A freestanding sheet of Fe₂PCl (uniaxial strain of +1% parallel to the shortest primitive vector) was studied in DFT (PBE), where its D(E) averaged from about 0.2 eV below to about 0.2 eV above EF equals 0.569 states/eV per atom, its spin polarization around the Fermi energy equals -4.17 %, its maximum atom-resolved spin moment equals 2.575 Bohr magnetons, its strain energy equals 0.030 meV atom⁻¹ and its σ2D (uniaxial, tensile positive) equals -0.017 N/m. CaGeSi [R3m, no. 160] was studied in TPSS, where its D(E) averaged from about 0.2 eV below to about 0.2 eV above EF equals 0.194 states/eV per atom and its average Fermi velocity equals 4.225 10⁵ m/s. Within AM05, Ni₃In₂Bi₂ [C2/m, no. 12] is found to have a D(E) averaged from about 0.2 eV below to about 0.2 eV above EF of 0.502 states/eV per atom. Within DFT (PBEsol), W₂Ti₂Si₃Ge [Pmm2, no. 25] (-2% (010) biaxial strain) is found to have a D(E) averaged from about 0.2 eV below to about 0.2 eV above EF of 0.367 states/eV per atom, a strain energy of 10.67 meV atom⁻¹ and a ⟨σ∥⟩ (tension positive) of -6.232 GPa.